Calculated properties

According to DFT-PBE, a neutral nitrogen-site vacancy (V_N) in B1 InN (In-rich limit, 32-atom supercell) (remark: doubtful: it includes the strain energy of another functional's geometry) has a formation energy E_f of 1.77 eV. According to DFT-PBEsol, a beryllium dopant on a gallium site (Be_Ga) in CuAu-I-type GaAs₀.₅Sb₀.₅ (1-in-16 replacement) has a length of lattice vector a of 4.143 Å, a c of 5.876 Å, an average distance from the dopant site to its 4 nearest neighbors of 2.361 Å and an atomic volume change ΔΩ/Ω_0 of -2.094 %. At the HSE06@PBE level, the (112̄0) surface plane of trigonal Cd₂HgS₂Se (P3m1) (6.4 Å slab) shows a calculated smallest direct gap of 2.107 eV. At the vdW-DF level, a neutral strontium-site vacancy (V_Sr) in tetragonal Sr₂ZrRuO₆ (I4/m) (relative to the pure elements, supercell of 30 atoms) (remark: doubtful: it includes the strain energy of another functional's geometry) shows a formation energy E_f of 6.07 eV. According to PBE+D3(BJ), the (112̄0) surface plane of wurtzite ZnS (P6₃mc) (11.3 Å slab) has an ionisation energy of 6.14 eV. As measured, ZnS (phase not stated) has an ionisation energy of 7.5 eV. At the PBE+D3(BJ) level, an ultrathin sheet of orthorhombic Sb₂Te₃ (Pnma) (2-layer stack) (remark: doubtful) shows a harmonic mean of the directional hole effective masses of 0.664 m_0. At the DFT-PBE level, a neutral Si vacancy in Ni6GeSi (P4/mmm) (32-atom cell, from the pure elements) shows a formation energy E_f of 3.63 eV. At the DFT (LDA) level, trigonal Au₃Cu₃In₂Sn (P3m1) (remark: doubtful: it relaxed to a cell whose proportions differ from the given one's by over 8%) shows a density of electronic states g(E) within roughly 0.4 eV on either side of the Fermi level of 0.311 states/eV per atom. At the MACE-MPA-0 (machine-learned potential) level, an oxygen dopant on a nitrogen site (O_N) in osbornite (TiN) (1-in-16 replacement) shows a substitution energy of -1.69 eV. According to DFT-PBEsol, the (110) surface plane of beta-Sn (I4₁/amd) (4.1 Å slab) has an E_surf of 0.56 J/m². When Sn (I41/amd) is measured, the mean surface energy is 0.68 J/m² (polycrystal). At the DFT-PBEsol level, triclinic In₈N₂SbPAs₄ (P1) shows a calculated density of 5.861 g/cm³, a ⟨d_NN⟩ of 2.402 Å, a length of lattice vector a of 7.914 Å, a b of 7.955 Å, a c of 8.195 Å and an average distance from P to its 4 nearest neighbors of 2.545 Å. At the DFT-PBE level, the (010) surface plane of orthorhombic ordered Hf₀.₅Ti₀.₅Si₂ (Amm2) (3.6 Å slab) shows a work function Φ of 4.51 eV. According to DFT (LDA), a neutral Cl interstitial in rock-salt CsCl (Fm-3m) (32-atom cell) has a total magnetic moment per cell of 1 μ_B and a highest spin magnetic moment among all atomic sites of 0.418 μ_B. According to SevenNet-l3i5 (machine-learned potential), trigonal Nb₃W₂C₂N₃ (P3m1) has a compression modulus of 343 GPa. According to DFT-HSE06, the (100) surface plane of tetragonal Cs₂FI (P4/mbm) (4.4 Å slab) has a calculated band gap of 3.27 eV. At the DFT-r2SCAN level, the (112̄0) surface plane of rhombohedral Co₂PtNi₂ (R3m) (5.1 Å slab) shows a work function Φ of 4.60 eV.